Compound  System  Theory  Remark  Result
clean Ge(001)-(2×1) surface  reaction Si (adatom) + Ge (top layer) → Si (top layer) + Ge (adatom) (an adatom's exchange into the top layer), surface supercell of 2.56 nm²  transition-state theory on rev-vdW-DF2//r2SCAN+rVV10  not checked against measurements  log10 of the rate constant of crossing the barrier in s⁻¹ (300 °C) 7.6; log10 of the rate constant of crossing the barrier in s⁻¹ (400 °C) 8.4; log10 of the rate constant of crossing the barrier in s⁻¹ (500 °C) 9.0
otherwise H-terminated Si(001)-(2×1)  reaction Si2H5* → SiH* + SiH4(g) (elimination from an adsorbed fragment; the group's SiH3 leaves with one of its own H atoms) at the two atoms of one dimer (Si-Si2H5 and Si-H), surface supercell of 2.36 nm²  transition-state theory on r2SCAN+rVV10  not checked against measurements; the products lie above the transition state  log10 of the rate constant of crossing the barrier in s⁻¹ (400 °C) -0.6; log10 of the rate constant of crossing the barrier in s⁻¹ (600 °C) 2.6; log10 of the rate constant of crossing the barrier in s⁻¹ (800 °C) 4.6; log10 of the rate constant of crossing the barrier in s⁻¹ (1000 °C) 6.0
α-cristobalite SiO2(101) with 4.9 single silanols per nm²  reaction O-H* + InMe3 → O-InMe2* + CH4 (first ligand exchange), 1.63 nm² cell  transition-state theory on ωB97M-V//r2SCAN+rVV10 with a CCSD(T) cluster correction  r2SCAN+rVV10 missed its lab check on barriers  log10 of the rate constant of crossing the barrier in s⁻¹ (from the adsorbed state, 300 °C) 6.2; log10 of the rate constant of crossing the barrier in s⁻¹ (from the adsorbed state, 400 °C) 7.1